InAl2 (space group P-3m1), (11-20) surface, 4.5 Å film by r²SCAN → surface energy 0.63 J m-2
Ga3NAsSb (space group Cm) by PET-OMAD-S (machine-learned potential) → G_Hill 39.74 GPa, VRH Young's modulus 101.7 GPa, Poisson's ratio (Voigt–Reuss–Hill average) 0.279, polycrystalline longitudinal sound velocity 4.688 km/s, vt (polycrystal) 2.595 km/s, ΘD (elastic) 318.7 K
Ru4Ba4AsP3 (space group I4mm) by GGA-PBEsol → ΔHf -0.85 eV atom⁻¹
CdZn2Be2SSe4 (space group Imm2) by HSE → ΔHf -0.85 eV atom⁻¹
In3Pt2 (space group P-3m1), Zn_{In} (11-fold site), sublattice concentration 1/18 by GGA-PBEsol → electronic density of states near the Fermi level (within about 0.4 eV) 0.248 states/eV per atom
MoV3Ta2 (space group R-3m), Zr_{V}, sublattice concentration 1/12 by GGA-PBEsol (remark: doubtful: the average over energy may be far from the value at the Fermi level itself, and can even change the other way) → electronic density of states near the Fermi level (within about 0.4 eV) 0.805 states/eV per atom
Sn3RuSr (space group I4mm) by r²SCAN → electronic density of states near the Fermi level (within about 0.2 eV) 0.685 states/eV per atom
SrCaSe4 (space group P4/nbm) by SevenNet-l3i5 (machine-learned potential) → cell volume per atom 26.3 Å³/atom
Ni3RhSe8 (space group P-3m1), neutral Se_{Ni}, calculated in a cell of 36 atoms by rVV10 → electronic density of states near the Fermi level (within about 0.4 eV) 0.476 states/eV per atom
CoRu10Mo (space group R-3), Pd_{Co}, sublattice concentration 1/4 by GGA-PBEsol → electronic density of states near the Fermi level (within about 0.4 eV) 1.080 states/eV per atom
Nb8Ge (space group Fmmm) by PET-OMat-S (machine-learned potential) → cell volume per atom 18.0 Å³/atom
AgNCO (space group P21/m), In_{Ag}, sublattice concentration 1/8 by HSE → computed largest spacing between adjacent energy levels near the Fermi level 3.723 eV, computed HOMO-LUMO energy gap ΔEHL 3.723 eV